Relaxed structures from a DFT study of an ordered monolayer of the aminosilane C12H29NSi (O-H* + R-SiMe2(NMe2) → O-SiMe2R* + HNMe2, R = octyl) on hydroxylated monoclinic HfO2(001), with 7.6 bridging OH per nm²; 2.53 molecules per nm², 2 per cell

They can include metastable forms, forms that only their symmetry keeps from distorting, and reference structures, such as a clean host or a free molecule. Many lattices were held, and may come from another functional. Learned potentials proposed many of the starting structures, and made any amorphous part.

A slab (20 C, 56 H, 24 Hf, 54 O and 2 Si atoms), relaxed in rev-vdW-DF2 with the first 27 atoms held:
156
Lattice="-10.179 5.1842 0 -5.0895 -5.1842 0 0 0 48" pbc="T T F"
H -6.889 -3.223 1
H -11.978 1.961 1
H -6.889 1.961 1
O -6.349 -3.861 1.472
O -11.438 1.323 1.472
O -6.349 1.323 1.472
H -14.704 0.193 1.64
H -9.615 0.193 1.64
H -4.525 0.193 1.64
O -10.929 -1.299 1.774
O -5.84 -1.299 1.774
O -10.929 3.885 1.774
O -14.081 0.791 2.099
O -8.992 0.79 2.099
O -3.902 0.79 2.099
Hf -12.275 -0.218 2.691
Hf -7.185 -0.218 2.691
Hf -2.096 -0.218 2.691
Hf -5.11 -2.779 2.924
Hf -10.2 2.405 2.924
Hf -5.11 2.405 2.924
O -8.446 -1.747 3.217
O -3.356 -1.747 3.217
O -8.446 3.437 3.217
O -6.588 -3.959 4.028
O -11.677 1.225 4.028
O -6.588 1.225 4.028
O -11.233 -1.297 4.313
O -6.144 -1.294 4.312
O -11.23 3.886 4.308
O -4.28 -3.533 4.846
O -9.365 1.643 4.841
O -4.281 1.651 4.843
Hf -7.714 -2.412 5.204
Hf -2.624 -2.412 5.205
Hf -7.713 2.769 5.206
Hf -5.478 -4.973 5.658
Hf -10.571 0.215 5.662
Hf -5.48 0.217 5.661
O -3.777 -0.904 5.931
O -8.871 4.265 5.941
O -8.879 -0.927 5.953
O -7.049 -3.857 6.603
O -12.142 1.324 6.603
O -7.05 1.327 6.606
O -1.46 -1.353 6.872
O -11.641 -1.348 6.888
O -6.554 -1.347 6.882
O -9.821 0.892 7.544
O -4.743 -4.314 7.552
O -4.734 0.89 7.556
Hf -13.212 -0.242 7.828
Hf -8.118 -0.233 7.827
Hf -3.026 -0.235 7.82
Hf -5.896 -2.794 8.275
Hf -10.979 2.396 8.277
Hf -5.887 2.4 8.291
O -9.314 -1.669 8.648
O -4.189 -1.736 8.564
O -9.286 3.462 8.607
O -7.478 -3.895 9.183
O -12.548 1.269 9.18
O -7.466 1.279 9.188
O -1.9 -1.222 9.435
O -12.087 -1.243 9.469
O -7.002 -1.232 9.454
O -5.196 -3.409 10.275
O -10.28 1.764 10.292
O -5.214 1.808 10.294
Hf -3.409 -2.419 10.512
Hf -8.517 -2.391 10.578
Hf -8.499 2.75 10.552
Hf -11.518 0.196 10.815
Hf -6.421 0.208 10.801
Hf -1.374 0.237 10.807
O -4.534 -0.718 11.147
O -9.704 4.429 11.246
O -9.666 -0.75 11.397
H -3.923 -0.014 11.547
H -14.151 -0.074 11.596
H -9.013 -0.044 11.713
O -7.857 1.228 11.729
O -2.853 1.242 11.698
O -12.904 1.284 11.714
O -7.077 -1.422 12.024
O -12.374 -1.344 12.026
O -2.156 -1.349 11.996
H -11.76 3.186 12.44
H -5.143 -3.823 12.944
Si -6.547 -1.859 13.57
H -4.158 -1.348 13.576
H -5.476 2.214 13.6
C -5.907 -3.629 13.723
H -5.021 0.168 13.708
H -1.594 0.78 13.71
H -9.576 2.447 13.684
Si -7.422 3.711 13.701
H -12.343 1 14.018
H -9.887 4.191 13.965
C -5.02 -0.871 14.077
C -9.206 3.357 14.189
H -6.884 1.351 14.272
C -6.336 2.304 14.284
H -10.814 0.169 14.386
H -8.812 -2.224 14.541
C -11.913 0.117 14.523
H -5.358 -3.712 14.68
H -8.325 -0.518 14.672
C -7.965 -1.558 14.757
H -2.608 -0.864 15.268
H -5.942 2.472 15.3
H -9.252 3.165 15.275
H -3.293 0.747 15.493
C -4.737 -0.852 15.59
H -7.659 -1.726 15.803
C -3.341 -0.292 15.872
H -4.805 -1.876 16.011
C -12.272 0.149 16.021
H -9.539 0.911 16.042
H -5.498 -0.251 16.122
H -13.362 0.309 16.113
H -11.66 2.206 16.348
H -12.071 -0.836 16.487
H -0.802 -0.281 16.836
C -11.534 1.219 16.837
C -10.045 0.924 17.024
H -7.389 1.725 17.01
H -6.577 -3.873 17.181
C -2.903 -0.318 17.334
H -9.926 -0.096 17.438
C -1.496 0.254 17.515
H -9.504 2.952 17.566
H -2.927 -1.36 17.709
H -12.008 1.304 17.834
C -9.329 1.922 17.935
H -5.159 2.543 17.921
H -3.619 0.252 17.954
C -7.824 1.67 18.027
H -14.153 0.204 18.35
H -7.643 0.634 18.374
H -7.315 3.683 18.631
H -4.626 -3.39 18.754
C -0.956 0.173 18.941
H -9.777 1.885 18.948
C -5.572 2.434 18.939
C -7.086 2.648 18.943
C -4.628 -4.451 19.067
H -0.962 -0.883 19.275
H -5.315 1.422 19.292
H -10.144 -2.027 19.589
H -1.632 0.717 19.628
H -7.475 2.55 19.973
C -14.224 0.607 20.474
H -13.202 1.014 20.529
H -14.181 -0.449 20.788
H -4.662 -4.036 21.21

A slab (20 C, 56 H, 24 Hf, 54 O and 2 Si atoms), relaxed in rev-vdW-DF2 with the first 27 atoms held:
156
Lattice="-10.179 5.1842 0 -5.0895 -5.1842 0 0 0 48" pbc="T T F"
H -6.889 -3.223 1
H -11.978 1.961 1
H -6.889 1.961 1
O -6.349 -3.861 1.472
O -11.438 1.323 1.472
O -6.349 1.323 1.472
H -14.704 0.193 1.64
H -9.615 0.193 1.64
H -4.525 0.193 1.64
O -10.929 -1.299 1.774
O -5.84 -1.299 1.774
O -10.929 3.885 1.774
O -14.081 0.791 2.099
O -8.992 0.79 2.099
O -3.902 0.79 2.099
Hf -12.275 -0.218 2.691
Hf -7.185 -0.218 2.691
Hf -2.096 -0.218 2.691
Hf -5.11 -2.779 2.924
Hf -10.2 2.405 2.924
Hf -5.11 2.405 2.924
O -8.446 -1.747 3.217
O -3.356 -1.747 3.217
O -8.446 3.437 3.217
O -6.588 -3.959 4.028
O -11.677 1.225 4.028
O -6.588 1.225 4.028
O -11.233 -1.297 4.313
O -6.144 -1.294 4.312
O -11.23 3.886 4.307
O -4.28 -3.532 4.846
O -9.365 1.643 4.841
O -4.282 1.653 4.844
Hf -7.714 -2.412 5.204
Hf -2.624 -2.412 5.204
Hf -7.713 2.769 5.206
Hf -5.477 -4.973 5.658
Hf -10.57 0.215 5.662
Hf -5.48 0.217 5.661
O -3.776 -0.901 5.928
O -8.87 4.266 5.94
O -8.879 -0.926 5.954
O -7.049 -3.857 6.603
O -12.141 1.324 6.603
O -7.051 1.327 6.608
O -1.459 -1.353 6.87
O -11.64 -1.347 6.889
O -6.554 -1.347 6.881
O -9.82 0.892 7.545
O -4.744 -4.318 7.552
O -4.736 0.888 7.559
Hf -13.211 -0.242 7.827
Hf -8.117 -0.233 7.828
Hf -3.027 -0.236 7.819
Hf -5.897 -2.795 8.273
Hf -10.976 2.398 8.276
Hf -5.887 2.401 8.294
O -9.314 -1.669 8.647
O -4.184 -1.745 8.551
O -9.285 3.465 8.609
O -7.48 -3.895 9.183
O -12.545 1.269 9.178
O -7.466 1.279 9.192
O -1.899 -1.222 9.433
O -12.087 -1.243 9.471
O -7.001 -1.232 9.455
O -5.197 -3.41 10.272
O -10.279 1.77 10.294
O -5.215 1.812 10.298
Hf -3.409 -2.422 10.503
Hf -8.516 -2.39 10.579
Hf -8.498 2.756 10.558
Hf -11.515 0.201 10.813
Hf -6.424 0.213 10.802
Hf -1.376 0.237 10.805
O -4.532 -0.717 11.114
O -9.708 4.431 11.25
O -9.663 -0.746 11.395
H -3.926 -0.015 11.524
H -14.154 -0.071 11.595
H -9.013 -0.041 11.715
O -7.854 1.238 11.736
O -2.851 1.242 11.699
O -12.902 1.289 11.712
O -7.082 -1.421 12.026
O -12.378 -1.323 12.033
O -2.164 -1.346 11.995
H -11.774 3.184 12.439
H -5.083 -3.812 12.946
H -5.186 0.247 13.48
Si -6.522 -1.846 13.565
H -4.151 -1.157 13.567
H -5.466 2.292 13.617
H -6.643 -4.374 13.688
C -5.856 -3.606 13.711
H -9.56 2.501 13.736
Si -7.416 3.773 13.711
C -5.066 -0.717 14.003
H -9.885 4.247 13.979
H -12.345 1.068 14.08
C -9.195 3.425 14.219
H -10.792 0.24 14.344
H -6.873 1.424 14.29
C -6.327 2.378 14.3
C -11.884 0.173 14.532
H -8.689 -2.424 14.628
H -5.325 -3.691 14.676
H -8.419 -0.663 14.682
C -7.928 -1.645 14.786
H -5.935 2.55 15.314
H -9.233 3.256 15.309
C -4.791 -0.422 15.489
H -4.069 0.413 15.541
H -3.442 -2.105 15.622
H -7.566 -1.735 15.825
H -5.702 -0.064 16.003
C -12.167 0.143 16.048
H -9.418 0.911 15.993
H -13.249 0.312 16.201
C -4.216 -1.62 16.251
H -5.005 -2.379 16.407
H -11.962 -0.865 16.459
H -11.522 2.173 16.463
H -1.724 -0.705 16.656
C -11.38 1.16 16.885
H -7.235 1.633 16.947
C -9.885 0.861 16.994
H -2.667 0.679 17.221
H -9.742 -0.18 17.345
C -2.362 -0.35 17.491
C -3.59 -1.261 17.602
H -9.327 2.862 17.612
H -14.97 0.252 17.755
H -4.981 2.45 17.784
H -11.81 1.186 17.905
C -9.144 1.816 17.932
C -7.637 1.564 17.975
H -3.291 -2.194 18.112
H -4.349 -0.787 18.255
H -7.445 0.523 18.303
H -5.68 -3.567 18.441
C -5.37 -4.61 18.643
H -7.117 3.57 18.59
C -1.524 -0.306 18.768
C -5.355 2.327 18.815
C -6.87 2.531 18.879
H -9.567 1.734 18.952
H -11.394 3.849 19.033
H -5.077 1.313 19.146
H -9.908 -2.137 19.454
H -2.146 0.053 19.611
H -13.767 1.174 19.766
C -14.653 0.531 19.88
H -7.219 2.416 19.922
H -9.21 4.689 20.074
H -5.02 -4.315 20.776

A slab (20 C, 56 H, 24 Hf, 54 O and 2 Si atoms), relaxed in rev-vdW-DF2 with the first 27 atoms held:
156
Lattice="-10.179 5.1842 0 -5.0895 -5.1842 0 0 0 48" pbc="T T F"
H -6.889 -3.223 1
H -11.978 1.961 1
H -6.889 1.961 1
O -6.349 -3.861 1.472
O -11.438 1.323 1.472
O -6.349 1.323 1.472
H -14.704 0.193 1.64
H -9.615 0.193 1.64
H -4.525 0.193 1.64
O -10.929 -1.299 1.774
O -5.84 -1.299 1.774
O -10.929 3.885 1.774
O -14.081 0.791 2.099
O -8.992 0.79 2.099
O -3.902 0.79 2.099
Hf -12.275 -0.218 2.691
Hf -7.185 -0.218 2.691
Hf -2.096 -0.218 2.691
Hf -5.11 -2.779 2.924
Hf -10.2 2.405 2.924
Hf -5.11 2.405 2.924
O -8.446 -1.747 3.217
O -3.356 -1.747 3.217
O -8.446 3.437 3.217
O -6.588 -3.959 4.028
O -11.677 1.225 4.028
O -6.588 1.225 4.028
O -11.232 -1.296 4.312
O -6.144 -1.294 4.312
O -11.231 3.887 4.308
O -4.28 -3.533 4.845
O -9.366 1.645 4.841
O -4.281 1.652 4.844
Hf -7.714 -2.412 5.204
Hf -2.624 -2.412 5.205
Hf -7.713 2.77 5.205
Hf -5.478 -4.973 5.658
Hf -10.57 0.215 5.661
Hf -5.479 0.217 5.661
O -3.778 -0.906 5.933
O -8.871 4.266 5.941
O -8.878 -0.924 5.951
O -7.05 -3.857 6.604
O -12.141 1.325 6.604
O -7.05 1.327 6.606
O -1.46 -1.351 6.874
O -11.641 -1.347 6.886
O -6.553 -1.347 6.882
O -9.822 0.892 7.546
O -4.742 -4.312 7.551
O -4.735 0.888 7.557
Hf -13.21 -0.24 7.827
Hf -8.118 -0.233 7.826
Hf -3.027 -0.236 7.822
Hf -5.895 -2.794 8.275
Hf -10.978 2.399 8.279
Hf -5.888 2.4 8.289
O -9.309 -1.676 8.638
O -4.189 -1.736 8.568
O -9.288 3.469 8.61
O -7.475 -3.896 9.184
O -12.549 1.272 9.183
O -7.466 1.28 9.186
O -1.9 -1.222 9.439
O -12.086 -1.239 9.464
O -7.001 -1.232 9.456
O -5.195 -3.413 10.278
O -10.281 1.773 10.292
O -5.215 1.808 10.293
Hf -3.409 -2.422 10.516
Hf -8.517 -2.393 10.573
Hf -8.497 2.757 10.554
Hf -11.514 0.202 10.811
Hf -6.425 0.21 10.799
Hf -1.373 0.235 10.811
O -4.539 -0.719 11.149
O -9.703 4.425 11.263
O -9.658 -0.747 11.371
H -3.927 -0.016 11.548
H -14.149 -0.079 11.615
H -9.008 -0.037 11.687
O -7.87 1.228 11.722
O -2.852 1.243 11.696
O -12.902 1.281 11.723
O -7.084 -1.409 12.032
O -12.349 -1.346 12.017
O -2.159 -1.349 12
H -11.769 3.182 12.444
H -5.167 -3.797 12.927
Si -6.557 -1.847 13.576
H -4.169 -1.366 13.563
H -5.465 2.133 13.629
C -5.925 -3.616 13.715
Si -12.385 -1.416 13.701
H -5.006 0.159 13.726
H -1.607 0.789 13.702
H -10.581 0.269 13.825
H -9.608 2.841 13.908
H -9.619 4.624 14.005
C -5.014 -0.882 14.084
H -7.001 1.342 14.062
H -12.145 1 14.239
C -6.38 2.231 14.238
C -9.068 3.721 14.298
C -11.515 0.105 14.406
H -8.84 -2.171 14.522
H -5.368 -3.701 14.666
C -7.967 -1.553 14.775
H -8.284 -0.497 14.757
H -2.586 -0.87 15.172
H -6.082 2.251 15.298
H -9.085 3.655 15.398
H -3.266 0.726 15.493
C -4.695 -0.884 15.59
H -9.45 1.254 15.574
H -7.666 -1.799 15.809
C -3.29 -0.327 15.833
C -11.134 -0.017 15.895
H -4.753 -1.912 15.999
H -10.595 -0.965 16.068
H -5.442 -0.288 16.151
C -10.232 1.131 16.346
H -10.801 2.081 16.345
H -12.046 -0.065 16.52
H -0.718 -0.273 16.597
H -7.724 1.857 16.951
H -6.496 -3.915 17.114
C -2.764 -0.406 17.266
C -1.359 0.193 17.372
H -2.742 -1.465 17.593
H -9.111 -0.086 17.739
C -9.521 0.942 17.689
C -8.374 1.943 17.843
H -8.778 2.975 17.823
H -3.451 0.12 17.958
H -13.942 0.219 17.958
H -5.682 2.468 18.17
H -4.456 -3.447 18.536
H -10.234 1.033 18.531
C -0.683 0.032 18.731
C -14.555 0.658 18.77
H -11.707 -1.447 18.965
H -10.787 4.139 18.981
C -7.506 1.768 19.088
C -6.283 2.689 19.074
H -7.169 0.715 19.156
H -1.312 0.487 19.521
H -8.106 1.958 19.999
C -13.841 0.473 20.108
H -12.834 0.921 20.097
H -9.627 -1.951 20.272
C -5.405 2.557 20.316
H -13.729 -0.596 20.352
H -5.024 1.528 20.426
H -4.229 -4.241 20.927
H -5.972 2.799 21.23
